BiY₂O₂ in I4/mmm, No. 139 ((100) plane strained biaxially by +2.4%) was studied in rMS-RPBEl, where its volume equals 21.1 Å3/atom.

Within N12, AuAg₅Hf₆ in Cmm2, No. 35 is found to have a volume of 18.9 Å3/atom.

Within LAK, RhMo in P-6m2, No. 187 is found to have a volume of 15.2 Å3/atom.

RbSrAs in P4/nmm was studied in WC, where its volume equals 38.7 Å3/atom.

Within hybrid DFT (HSE06), Hf2InN in R3m is found to have a volume of 16.8 Å3/atom.

CsZnI3 in Cmc21 (at 6 GPa) was studied in DFT (r2SCAN), where its volume equals 33.7 Å3/atom.

Within CHGNet 0.3.0 (machine-learned potential), MoTa₃ in P2/m, No. 10 is found to have a volume of 17.6 Å3/atom.

ordered Hf₀.₅Ti₀.₅Se₂ in Pmn2₁, No. 31 was studied in PET-OMat-S (machine-learned potential), where its volume equals 25.8 Å3/atom.

Within DFT (r2SCAN), OsTeSe in Pmn2₁, No. 31 is found to have a volume of 20.9 Å3/atom.

Ga₄In₂AuAgLa₂ in C2, No. 5 ((001) plane strained biaxially by -1.6%) was studied in hybrid DFT (HSE06), where its volume equals 21.8 Å3/atom.

Ga₂Al₅P₄Bi₃ in R3m, No. 160 was studied in PET-OMat-S (machine-learned potential), where its volume equals 25.7 Å3/atom.

Pt₅Fe in Cmmm, No. 65 was studied in HISS, where its volume equals 14.8 Å3/atom.

Hg₄Mg₂Se₃S₃ in P1, No. 1 was studied in PET-OMat-S (machine-learned potential), where its volume equals 27.4 Å3/atom.

Ca2Sn3O8 in C2/m was studied in DFT (r2SCAN), where its volume equals 13.9 Å3/atom.

Al₂CS in P-4m2, No. 115 was studied in mBEEF, where its volume equals 15.1 Å3/atom.

Within HSE12s, BaGeN in R-3m, No. 166 is found to have a volume of 25.5 Å3/atom.